DFT results

With hybrid DFT (HSE06), we obtain for a lanthanum-for-lead substitution (La_Pb) in rock-salt PbSe a nearest-neighbour La–Se distance, charge state +1 of 3.00 Å and a lanthanum displacement from the lattice site in the +1 charge state of 0.00 Å.